r²SCAN fit to orders, mean field run on tetragonal CoGeS4Zn in I-42m, transition: Néel finished: mean-field Néel temperature by the fit to orders = 423 K
r²SCAN+U fit to orders, mean field run on rhombohedral thallium cobalt trichloride in R-3c, transition: Néel finished: mean-field Néel temperature by the fit to orders = 276 K